Computed values

crystal  system  theory  remark  result
D513 Cu2Al3(11-20) with one adsorbed Cl atom per cell  142 Å² surface cell  DFT (r2SCAN)  -  mean Al-Cl bond length between added atoms and the substrate 2.38 Å
adsorbed HCl on bare Cu(100)  0.99 intact molecules per nm²  rev-vdW-DF2  the same calculation in r2SCAN+rVV10 missed its lab check; at best metastable, as a reacted form is lower in r2SCAN+rVV10  adsorption energy (negative if bound) -0.21 eV
isolated neutral H–Cr atom pair  ΔE = E_pair − ΣE_atom, lowest electronic state identified  scalar-relativistic r2SCAN  not checked against measurements  interaction energy (0.05 Å apart) 4865.3 eV; interaction energy (0.07 Å apart) 3093.5 eV; interaction energy (0.1 Å apart) 1840.3 eV; interaction energy (0.125 Å apart) 1303.2 eV; interaction energy (0.15 Å apart) 972.1 eV; interaction energy (0.2 Å apart) 594.2 eV
gas-phase ligand exchange Pt(MeCp)(CH3)3 + AlI3 → Pt(MeCp)(CH3)2I + Al(CH3)I2  -  ωB97M-V//ωB97X-D3(BJ)  -  Eckart tunneling factor at the highest transition state (100 °C) 1; Eckart tunneling factor at the highest transition state (200 °C) 1; Eckart tunneling factor at the highest transition state (300 °C) 1; Eckart tunneling factor at the highest transition state (400 °C) 1